Simulation summary

Formula; System; Theory; Remark; Change in the cell's dipole moment on adsorption (positive if its positive end points outward) [e Å]; Φ(with adsorbate) − Φ(without adsorbate) [eV]; Zero-point energy (ZPE) contribution to the adsorption energy [eV]; Entropy change upon adsorption within the harmonic approximation, T = 250 °C, p = 1 bar [J/(mol K)]
native-oxide model for ruthenium consisting of a disordered RuO2 layer on Ru(0001) with 3.8 OH per square nanometre; bis(cyclopentadienyl)cobalt adsorbed, 1.57 nm² cell; r²SCAN+rVV10; "crowded by its periodic images; one patch of a glass that a learned potential made; the adsorbed molecule is an ion"; 1.73; -1.98; 0.17; -207